First-principles data

Crystal & Space group & Case & Theory & Remark & Result \\
\hline
Ni2Al3 & No. 164 & F in an interstitial position, displacing one Ni atom from its lattice site & r2SCAN meta-GGA & not checked against measurements; a lower pair with a displaced host atom isn't counted & formation energy relative to the most stable F site in the extreme Ni-rich limit, where a native defect has zero formation energy 0.00 eV; formation energy relative to the most stable F site in the extreme Al-rich limit, where a native defect has zero formation energy 0.71 eV; defect formation energy relative to the lowest-energy F site, with chemical potentials halfway between their extremes 0.22 eV \\
CuAl & No. 12 & F in an interstitial position, one host Cu atom dislodged from its regular site, lattice angle β of 125° & RPBE & not checked against measurements; a lower pair with a displaced host atom isn't counted & formation energy relative to the most stable F site in the extreme Cu-rich limit, where a native defect has zero formation energy 0.12 eV; formation energy relative to the most stable F site in the extreme Al-rich limit, where a native defect has zero formation energy 0.52 eV; defect formation energy relative to the lowest-energy F site, with chemical potentials halfway between their extremes 0.32 eV \\